First-principles data

crystal; symmetry; system; theory; remark; result
C6H18B3Cl6N3Ge3; R3c; on the lattice of C6H18B3Cl6N3Si3; HSE06+D3(BJ); -; theoretical band gap 6.1 eV
La3AsS; P2_1/m, No. 11; -; PBEsol; -; density of states within about 0.2 eV of the Fermi level 0.874 states/eV per atom
Zn2Pb2SSe2Te; Amm2, No. 38; -; MS2; doubtful: it includes the strain energy of another functional's geometry; formation energy -0.3 eV per atom
Ni2Pd4Cu3In3; P3m1; -; SevenNet-l3i5 (machine-learned potential); -; volume 15 Å³ per atom